Calculated properties

* amorphous Al2O3 surface at a coverage of 7.2 F atoms per nm², surface Al atom (bonded to F and 4 O, and to S of the adsorbate; 1.7 Å below the adsorbate-free surface's top heavy atom) beside intact adsorbed EtSH, coverage 0.90 per nm²: HSE06 ΔSCF on r2SCAN+rVV10 geometries (remark: its lab check passed, but had no case like this; one small patch, and a learned potential made the glass; the surface is metastable, as it has a lower form; a bond of the surface opens) EB(Al 2p3/2) − EB(substrate Al 2p3/2) 0.39 eV